AgHfPd [P4/nmm]; SevenNet-l3i5 (machine-learned potential); lowest zone-center optical phonon frequency (negative if imaginary) 65.00 cm^-1